Computed values

compound; case; theory; remark; result
aqueous reaction Si(OH)3-NH2 + OH⁻ (Si–N scission, SiN_x cluster model); 4 further explicit waters, etchant at 1 mol/L, an alternative to the lowest path found, associative path; LC-ωPBE-D3(BJ)/SMD//B3LYP-D4; "this method missed its lab check; ωB97M-V's Si-N barriers are far below those from measured etch rates"; ΔG‡(25 °C, largest rise from reactants or any earlier minimum) 52.6 kJ/mol
aqueous reaction of water with the SiGe model cluster GeH(SiH3)(OH)-SiH3 that breaks the Ge–Si bond; 3 further explicit waters, in pure water, a second alternative to the lowest path found, direct path with no adduct; ωB97M-V/C-PCM//B3LYP-D4; "this method missed its lab check; ωB97M-V's barriers for Ge and SiGe are far above those from measured etch rates"; ΔG‡(25 °C, largest rise from reactants or any earlier minimum) 174.4 kJ/mol
Si–Si bond rupture in aqueous medium with HF2⁻ as the etching species (silicon represented by the cluster Si(SiH3)2(OH)–SiH3); no further explicit waters, etchant at 1 mol/L, associative path; PBE0-D3(BJ)/SMD//B3LYP-D4; "this method missed its lab check; with so few waters the separated reactants lie too high, so the etchant seems too reactive"; "ΔG‡(25 °C, largest rise from reactants or any earlier minimum) 70.7 kJ/mol; log10 k (Eyring, per bond, k in s⁻¹, 25 °C, 1 M etchant) 0.4"
OH⁻ attack in aqueous solution that breaks the Si–Si bond of SiH(OH)-Si on a (100)-type edge of a ten-atom silicon cage passivated with hydrogen; 3 further explicit waters, etchant at 1 mol/L, an alternative to the lowest path found, direct path with no adduct; PBE0-D3(BJ)/SMD//B3LYP-D4; this method missed its lab check; ΔG‡(25 °C, largest rise from reactants or any earlier minimum) 66.1 kJ/mol